Computed values

Crystal & Symmetry & Case & Functional & Remark & Result \\
\hline
FeCoSi & Pnma, no. 62 & substitutional Ir impurity at the Co site, 12.5% Ir substitution & rev-vdW-DF2 & - & density of states within about 0.4 eV of the Fermi level 1.140 states/eV per atom; spin polarisation near the Fermi level -16.76 %; net spin moment of the cell 5.434 μB; largest spin moment on one atom 1.246 μB \\
Ge$_{7}$C & R3m, no. 160 & neutral Ge vacancy (site 1 of 3), 32-atom simulation cell, -1.6% equibiaxial strain parallel to (111) & GFN1-xTB (tight binding) & doubtful: it relaxed to a cell whose proportions differ from the given one's by over 8% & density of states within about 0.4 eV of the Fermi level 0.432 states/eV per atom \\
Nb6FeRh & Pm-3 & Pt substituting for Rh, 1 in 4 & HSE06 & doubtful: the average over energy may be far from the value at the Fermi level itself, and can even change the other way & density of states within about 0.4 eV of the Fermi level 0.483 states/eV per atom \\
Y3Ge5 & P-62c & Lu substituting for Y, 1 in 12 & N12 & - & density of states within about 0.4 eV of the Fermi level 0.325 states/eV per atom \\
A15 tungsten & - & substitutional Y impurity (14-fold site), 1 out of 32 & r2SCAN & - & density of states within about 0.4 eV of the Fermi level 0.453 states/eV per atom \\
Ta$_{9}$Pd$_{26}$Si & I4/mmm, no. 139 & - & r2SCAN & - & density of states within about 0.4 eV of the Fermi level 0.381 states/eV per atom \\
In5AlN2As4 & P3m1 & neutral In vacancy (site 4 of 5), 36-atom cell & r2SCAN & - & density of states within about 0.4 eV of the Fermi level 0.204 states/eV per atom \\
Mo$_{2}$V$_{2}$S$_{5}$Se$_{3}$ & P1, no. 1 & - & r²SCAN+D3(BJ) & doubtful: a missing or small moment may come from starting with too little spin, or none & density of states within about 0.4 eV of the Fermi level 0.529 states/eV per atom \\
La$_{2}$Pd$_{3}$ZnGe$_{4}$ & C222, no. 21 & substitutional In impurity at the Ge site (site 2 of 3), 1 out of 12 & r2SCAN & - & density of states within about 0.4 eV of the Fermi level 0.395 states/eV per atom \\
Hf$_{2}$TaS$_{2}$Se$_{4}$ & P3m1, no. 156 & - & HSE06+D3(BJ) & - & density of states within about 0.4 eV of the Fermi level 0.216 states/eV per atom \\
SrHfPd$_{2}$ & P4/mmm, no. 123 & - & PBEsol & - & density of states within about 0.4 eV of the Fermi level 0.585 states/eV per atom \\
HfTiSe$_{3}$Te & P2$_{1}$/m, no. 11 & substitutional Ta impurity at the Ti site, 1 out of 4 & HSE06+D3(BJ) & - & density of states within about 0.4 eV of the Fermi level 0.285 states/eV per atom \\